Calculations on the water-solvated [Sn(C6H4O2)(H2O)2] complex (distorted seesaw, singlet, ligand bound by 2 phenolic O; ligand, in any protonation state: catecholate) with B3LYP-D4/C-PCM with no outer waters yield a bond length from Sn to the ligand's phenolic O of 2.127 Å, a shortest Sn–Ow bond distance of 2.628 Å and a maximum Sn–O distance to coordinated water of 2.635 Å.